* LiCaPb (space group P-6m2), r2SCAN structure: LAK + Boltzmann transport with a constant mean free path (remark: the same calculation in r2SCAN missed its lab check) apparent carrier concentration from the magnitude of the mean Hall coefficient at 295 K 0.415 ×10²² cm⁻³, Hall mobility μH at 295 K per nanometer of mean free path 4.27 cm² V⁻¹ s⁻¹
* amorphous oxide with a metal composition of In:Ga:Zn = 4:1:1, In atom (bonded to 6 O; 3.41 Å from the defect) at interstitial H (charge -1; as H on metal; nearest metals Zn at 1.7 Å, In at 2.3 Å, In at 2.4 Å, In at 2.5 Å and In at 3.0 Å): r2SCAN meta-GGA (remark: not checked against measurements; a learned potential made the glass; usually not the lowest form at this charge; includes a lasting rearrangement of the glass; without the cell's charged background, about 0.2 eV higher per unit of positive charge; with the core hole its sign may differ) In 1s binding energy shift without final-state effects, relative to the In average in the defect-free film 0.17 eV, initial-state contribution to the In 1s binding energy shift, referenced to the same atom with no defect present 0.20 eV
* symmetric Σ7 (321)[-111] tilt grain boundary in NiAl (CsCl structure) decorated with Si on Ni sites, 3.26 solute atoms per nm²: r2SCAN meta-GGA (remark: the solute changed the boundary's structure) minimum Si–Ni separation 2.29 angstrom, minimum Si–Al separation 2.48 angstrom, solute-induced expansion normal to the boundary (relative to the clean boundary) 0.29 angstrom
* H atom transfer from adsorbed CH2CHCH to the Si-terminated NiSi2(111) surface, leaving CHCHCH*: optB88-vdW//rev-vdW-DF2 (remark: the same calculation in rev-vdW-DF2 missed its lab check) activation barrier relative to the adsorbed reactant 1.24 eV